First-principles data

CaMn2P4O14 in P1, triclinic / r2SCAN+U / nearest-neighbour P–O distance 1.45 angstrom / nearest-neighbour Mn–O distance 1.85 angstrom / nearest-neighbour Ca–O distance 2.18 angstrom